Calculated properties

| formula | space group | system | theory | remark | result |
|---|---|---|---|---|---|
| TiNiAl6 | C2/m | (010) surface, 9.8 Å film | LDA | - | work function Φ 4.17 eV |
| MgBeSn2As4 | I-4 | - | r²SCAN | doubtful | conduction-band effective mass 0.09 m_0 |
| AlYSi | #157 | neutral B_i defect, relative to the pure elements, supercell of 27 atoms | HSE06 | doubtful: it includes the strain energy of another functional's geometry | energy of formation 0.52 eV |
| PtRb4AsP | #12 | - | r²SCAN | - | average nearest-neighbor distance for arsenic atoms 2.357 angstrom; average nearest-neighbor distance for phosphorus atoms 2.221 angstrom |